{"formula": "NdHI2", "sg": "R3m, no. 160", "case": "using the LaHI2 cell parameters", "xc": "mTASK", "maximum spin magnetic moment on a single atom [Bohr magnetons]": 2.933}
{"formula": "SrNiO2", "sg": "Cmcm", "xc": "mBEEF", "maximum spin magnetic moment on a single atom [Bohr magnetons]": 1.572}
{"formula": "UNCl", "sg": "P4/nmm, no. 129", "xc": "r²SCAN", "maximum spin magnetic moment on a single atom [Bohr magnetons]": 1.993}
{"formula": "Ag2MnSiS4", "sg": "I-42m", "case": "spins up-up-down", "xc": "LDA+U", "maximum spin magnetic moment on a single atom [Bohr magnetons]": 4.445, "energy relative to the ferromagnetically initialized state [meV per Mn atom]": -2.858}
{"formula": "Ba2UCrO6", "sg": "Fm-3m, no. 225", "xc": "PBEsol+SOC", "maximum spin magnetic moment on a single atom [Bohr magnetons]": 2.625, "max. abs. orbital moment on a single atom [Bohr magnetons]": 0.739}
{"formula": "CoPt4Fe3", "sg": "I4/mmm, no. 139", "xc": "v2-sregTM", "remark": "not the ground state", "maximum spin magnetic moment on a single atom [Bohr magnetons]": 3.106}
{"formula": "Ca2ScFe3O8", "sg": "Cm, no. 8", "case": "using the Ca2ScIn3O8 cell parameters", "xc": "HSE", "maximum spin magnetic moment on a single atom [Bohr magnetons]": 4.175}
{"formula": "Mg2VPN4", "sg": "Fmm2, no. 42", "xc": "HSE", "maximum spin magnetic moment on a single atom [Bohr magnetons]": 1.527}
{"formula": "Hf2VTiO8", "sg": "C222, no. 21", "xc": "HSE", "maximum spin magnetic moment on a single atom [Bohr magnetons]": 0.972}
{"formula": "CsCrTe2", "sg": "R3m, no. 160", "case": "at 0.5 GPa", "xc": "SCAN", "maximum spin magnetic moment on a single atom [Bohr magnetons]": 3.053}
{"formula": "CsVAs2O7", "sg": "C2, no. 5", "xc": "WC", "maximum spin magnetic moment on a single atom [Bohr magnetons]": 1.753}
{"formula": "Li2NiBr5", "sg": "Cm", "xc": "GGA-PBEsol", "maximum spin magnetic moment on a single atom [Bohr magnetons]": 0.280}
{"formula": "KCoBr3", "sg": "P63/mmc", "case": "spins ferromagnetic", "xc": "HSE", "maximum spin magnetic moment on a single atom [Bohr magnetons]": 2.644}
{"formula": "Ba3IrO6", "sg": "C2/m", "case": "+1.2% biaxial strain in the (010) plane", "xc": "mBEEF", "maximum spin magnetic moment on a single atom [Bohr magnetons]": 1.582}
{"formula": "full-Heusler FeCo2Ge", "case": "biaxial ε∥ = -1%, (001) plane", "xc": "PBEsol+SOC", "maximum spin magnetic moment on a single atom [Bohr magnetons]": 2.737, "max. abs. orbital moment on a single atom [Bohr magnetons]": 0.067}
{"formula": "VMn3Se6", "sg": "R-3", "case": "+1.6% biaxial strain in the (0001) plane", "xc": "HSE", "maximum spin magnetic moment on a single atom [Bohr magnetons]": 4.380}
{"formula": "CuP2MoSe6", "sg": "C2", "xc": "HSE", "maximum spin magnetic moment on a single atom [Bohr magnetons]": 2.423}
{"formula": "Gd2CN2O2", "sg": "P-3m1, no. 164", "case": "(0001) biaxial strain, ε∥ = +1.6%, ε⊥ = 0", "xc": "GGA-PBEsol", "maximum spin magnetic moment on a single atom [Bohr magnetons]": 6.782, "strain energy per atom [meV per atom]": 5.437, "mean in-plane stress (negative in compression) [GPa]": 4.006}
{"formula": "Ca2Co2CuO5", "sg": "Amm2, no. 38", "case": "biaxial ε∥ = -1%, (001) plane", "xc": "r²SCAN", "maximum spin magnetic moment on a single atom [Bohr magnetons]": 2.338, "strain energy per atom [meV per atom]": 1.896, "mean in-plane stress (negative in compression) [GPa]": -2.328}
{"formula": "NaCrHfTe4", "sg": "Cm, no. 8", "case": "antiferromagnetic order between adjacent (010) planes", "xc": "r²SCAN", "maximum spin magnetic moment on a single atom [Bohr magnetons]": 3.295, "E − E(FM start) [meV per Cr atom]": -0.24}
{"formula": "NiCN2", "sg": "Cmcm, no. 63", "xc": "DFT-LDA", "maximum spin magnetic moment on a single atom [Bohr magnetons]": 0.669}
{"formula": "C5H10N2NiO8", "sg": "P-1, no. 2", "xc": "r²SCAN+rVV10", "maximum spin magnetic moment on a single atom [Bohr magnetons]": 1.714}
{"formula": "Mn2RhSe4", "sg": "C2/m", "case": "spins up-up-down", "xc": "GGA-PBEsol", "maximum spin magnetic moment on a single atom [Bohr magnetons]": 2.871, "energy relative to the ferromagnetically initialized state [meV per Mn atom]": 14.00, "density of electronic states g(E) within roughly 0.4 eV on either side of the Fermi level [states/eV per atom]": 0.696, "spin polarization ratio near the Fermi energy [%]": -8.86}
{"formula": "Sr2NiF6", "sg": "Cmce, no. 64", "xc": "HSE", "maximum spin magnetic moment on a single atom [Bohr magnetons]": 1.801}
{"formula": "HgCoC4N4Se4", "sg": "I-4", "case": "-1.6% biaxial strain in the (001) plane", "xc": "PBEsol+SOC", "maximum spin magnetic moment on a single atom [Bohr magnetons]": 2.453, "max. abs. orbital moment on a single atom [Bohr magnetons]": 0.169}
{"formula": "InCrFCl2", "sg": "P4/mmm", "case": "spins 120° spiral", "xc": "DFT-LDA", "maximum spin magnetic moment on a single atom [Bohr magnetons]": 2.920, "energy relative to the ferromagnetically initialized state [meV per Cr atom]": -6.283}
{"formula": "MgFeCl6", "sg": "R-3", "xc": "r²SCAN", "maximum spin magnetic moment on a single atom [Bohr magnetons]": 3.625}
{"formula": "Ca3Fe2O5Br2", "sg": "I4/mmm", "case": "-1.5% biaxial strain in the (001) plane", "xc": "r²SCAN+D3(BJ)", "remark": "doubtful: the k-mesh, or the interpolation on it, may be too coarse", "maximum spin magnetic moment on a single atom [Bohr magnetons]": 3.714}
{"formula": "Cs3TbF6", "sg": "Fm-3m, no. 225", "xc": "PBEsol+U", "maximum spin magnetic moment on a single atom [Bohr magnetons]": 5.881}
{"formula": "ZrV2O6", "sg": "Cm, no. 8", "case": "magnetic configuration: parallel", "xc": "DFT-LDA", "maximum spin magnetic moment on a single atom [Bohr magnetons]": 1.067}
{"formula": "Mn3NiS6", "sg": "R-3, no. 148", "xc": "HSE", "remark": "doubtful", "maximum spin magnetic moment on a single atom [Bohr magnetons]": 4.234}
{"formula": "Na3FeO4", "sg": "I4/mmm", "xc": "r²SCAN", "remark": "not the ground state", "maximum spin magnetic moment on a single atom [Bohr magnetons]": 3.042}